Calculated properties

- NaAlP2S6 (space group Fdd2), p-type conduction: r²SCAN + spin-orbit coupling Seebeck coefficient S at T = 900 K and doping concentration 1e+18 cm⁻³ 798 μV/K, Seebeck coefficient S at T = 900 K and doping concentration 1e+19 cm⁻³ 599 μV/K, Seebeck coefficient S at T = 900 K and doping concentration 1e+20 cm⁻³ 400 μV/K, Seebeck coefficient S at T = 900 K and doping concentration 1e+21 cm⁻³ 199 μV/K
- ZnS (space group P6_3mc), conduction-band electrons: r²SCAN + spin-orbit coupling Seebeck coefficient S at T = 900 K and doping concentration 1e+18 cm⁻³ -431 μV/K, Seebeck coefficient S at T = 900 K and doping concentration 1e+19 cm⁻³ -237 μV/K, Seebeck coefficient S at T = 900 K and doping concentration 1e+20 cm⁻³ -85 μV/K
- Dion–Jacobson CsNdTa2O7 (space group P4/mmm), p-type conduction: HSE06 Seebeck coefficient S at T = 900 K and doping concentration 1e+18 cm⁻³ 799 μV/K, Seebeck coefficient S at T = 900 K and doping concentration 1e+19 cm⁻³ 601 μV/K, Seebeck coefficient S at T = 900 K and doping concentration 1e+20 cm⁻³ 403 μV/K, Seebeck coefficient S at T = 900 K and doping concentration 1e+21 cm⁻³ 210 μV/K
- kotoite (Mg3(BO3)2), conduction-band electrons: HSE06 + spin-orbit coupling Seebeck coefficient S at T = 900 K and doping concentration 1e+18 cm⁻³ -535 μV/K, Seebeck coefficient S at T = 900 K and doping concentration 1e+19 cm⁻³ -338 μV/K, Seebeck coefficient S at T = 900 K and doping concentration 1e+20 cm⁻³ -156 μV/K
- cubic perovskite RbCdF3, p-type conduction: r²SCAN + spin-orbit coupling Seebeck coefficient S at T = 900 K and doping concentration 1e+18 cm⁻³ 787 μV/K, Seebeck coefficient S at T = 900 K and doping concentration 1e+19 cm⁻³ 588 μV/K, Seebeck coefficient S at T = 900 K and doping concentration 1e+20 cm⁻³ 390 μV/K, Seebeck coefficient S at T = 900 K and doping concentration 1e+21 cm⁻³ 191 μV/K
- BaAg2SiSe4 (space group I222), p-type conduction: HSE06 + spin-orbit coupling Seebeck coefficient S at T = 900 K and doping concentration 1e+18 cm⁻³ 508 μV/K, Seebeck coefficient S at T = 900 K and doping concentration 1e+19 cm⁻³ 312 μV/K, Seebeck coefficient S at T = 900 K and doping concentration 1e+20 cm⁻³ 137 μV/K
- Ca2Bi2O5 (space group P2_1/c), conduction-band electrons: r²SCAN + spin-orbit coupling Seebeck coefficient S at T = 900 K and doping concentration 1e+18 cm⁻³ -686 μV/K, Seebeck coefficient S at T = 900 K and doping concentration 1e+19 cm⁻³ -488 μV/K, Seebeck coefficient S at T = 900 K and doping concentration 1e+20 cm⁻³ -290 μV/K, Seebeck coefficient S at T = 900 K and doping concentration 1e+21 cm⁻³ -94 μV/K
- MgZn2WN4 (space group I-42m), conduction-band electrons: r²SCAN + spin-orbit coupling Seebeck coefficient S at T = 900 K and doping concentration 1e+18 cm⁻³ -630 μV/K, Seebeck coefficient S at T = 900 K and doping concentration 1e+19 cm⁻³ -433 μV/K, Seebeck coefficient S at T = 900 K and doping concentration 1e+20 cm⁻³ -246 μV/K, Seebeck coefficient S at T = 900 K and doping concentration 1e+21 cm⁻³ -116 μV/K
- CaY2S4 (space group Pnma), conduction-band electrons: HSE06 + spin-orbit coupling Seebeck coefficient S at T = 900 K and doping concentration 1e+18 cm⁻³ -562 μV/K, Seebeck coefficient S at T = 900 K and doping concentration 1e+19 cm⁻³ -364 μV/K, Seebeck coefficient S at T = 900 K and doping concentration 1e+20 cm⁻³ -177 μV/K
- Ca4Bi6O13 (space group Amm2), conduction-band electrons: HSE06 + spin-orbit coupling Seebeck coefficient S at T = 900 K and doping concentration 1e+18 cm⁻³ -635 μV/K, Seebeck coefficient S at T = 900 K and doping concentration 1e+19 cm⁻³ -436 μV/K, Seebeck coefficient S at T = 900 K and doping concentration 1e+20 cm⁻³ -238 μV/K, Seebeck coefficient S at T = 900 K and doping concentration 1e+21 cm⁻³ -53 μV/K
- ZnGaSnSb3 (space group Imm2), conduction-band electrons: r²SCAN + spin-orbit coupling (remark: The undoped crystal's own electrons and holes change the coefficient by 10 μV/K or more up to 10¹⁹ per cm³ at 300 K, up to 10¹⁹ at 600 K and up to 10²⁰ at 900 K, and the second set's often at heavier doping and lower temperature too. Those values hang on the gap, and on giving electrons and holes the same relaxation time. r2SCAN can close a real gap) Seebeck coefficient S at T = 900 K and doping concentration 1e+18 cm⁻³ -98 μV/K, Seebeck coefficient S at T = 900 K and doping concentration 1e+19 cm⁻³ -117 μV/K, Seebeck coefficient S at T = 900 K and doping concentration 1e+20 cm⁻³ -157 μV/K, Seebeck coefficient S at T = 900 K and doping concentration 1e+21 cm⁻³ -61 μV/K
- rhombohedral LaWN3, conduction-band electrons: r²SCAN + spin-orbit coupling (remark: The undoped crystal's own electrons and holes change the coefficient by 10 μV/K or more up to 10¹⁸ per cm³ at 900 K, and the second set's often at heavier doping and lower temperature too. Those values hang on the gap, and on giving electrons and holes the same relaxation time. r2SCAN usually makes a gap too narrow. HSE06 gives these bands a gap of 1.91 eV) Seebeck coefficient S at T = 900 K and doping concentration 1e+18 cm⁻³ -738 μV/K, Seebeck coefficient S at T = 900 K and doping concentration 1e+19 cm⁻³ -555 μV/K, Seebeck coefficient S at T = 900 K and doping concentration 1e+20 cm⁻³ -358 μV/K, Seebeck coefficient S at T = 900 K and doping concentration 1e+21 cm⁻³ -165 μV/K
- C5H4Cl2Cu3N3 (space group P2_1/m), p-type conduction: HSE06 + spin-orbit coupling (remark: The holes are so heavy that they may hop rather than move in bands, which the calculation assumes) Seebeck coefficient S at T = 900 K and doping concentration 1e+18 cm⁻³ 796 μV/K, Seebeck coefficient S at T = 900 K and doping concentration 1e+19 cm⁻³ 598 μV/K, Seebeck coefficient S at T = 900 K and doping concentration 1e+20 cm⁻³ 399 μV/K, Seebeck coefficient S at T = 900 K and doping concentration 1e+21 cm⁻³ 194 μV/K
- AgInTeSe (space group I2_12_12_1), conduction-band electrons: HSE06 + spin-orbit coupling Seebeck coefficient S at T = 900 K and doping concentration 1e+18 cm⁻³ -341 μV/K, Seebeck coefficient S at T = 900 K and doping concentration 1e+19 cm⁻³ -168 μV/K, Seebeck coefficient S at T = 900 K and doping concentration 1e+20 cm⁻³ -63 μV/K
- Y2Te4O11 (space group C2/c), p-type conduction: r²SCAN + spin-orbit coupling Seebeck coefficient S at T = 900 K and doping concentration 1e+18 cm⁻³ 770 μV/K, Seebeck coefficient S at T = 900 K and doping concentration 1e+19 cm⁻³ 571 μV/K, Seebeck coefficient S at T = 900 K and doping concentration 1e+20 cm⁻³ 374 μV/K, Seebeck coefficient S at T = 900 K and doping concentration 1e+21 cm⁻³ 182 μV/K
- AgAlO2 (space group P63/mmc), holes: r²SCAN + spin-orbit coupling Seebeck coefficient S at T = 900 K and doping concentration 1e+18 cm⁻³ 889 μV/K, Seebeck coefficient S at T = 900 K and doping concentration 1e+19 cm⁻³ 690 μV/K, Seebeck coefficient S at T = 900 K and doping concentration 1e+20 cm⁻³ 492 μV/K, Seebeck coefficient S at T = 900 K and doping concentration 1e+21 cm⁻³ 291 μV/K